a dangling bond of Ge3≡Ge• type near the Ge(001)/GeO₂ interface (model 2) (d_int = 0.0 Å (in Ge, from interface #2)) was studied in HISS (remark: one site in one model; shallow levels aren't counted), where its charge state of lowest formation energy with EF at the germanium valence band edge equals 0.00 e and its stable defect charge at the n-type limit of the Ge gap (EF = E_CBM) equals -1 e.
Within HSE06, trivalent Ge center back-bonded to two Ge atoms and one O atom near the Ge(001)/Al₂O₃ interface (at a depth of 0.2 Å in Ge, measured from interface 2 between its lower (001) face and Al₂O₃) (remark: one site in one model; shallow levels aren't counted) is found to have a charge state of lowest formation energy with EF at the germanium valence band edge of 1 e and a stable defect charge at the n-type limit of the Ge gap (EF = E_CBM) of -1 e.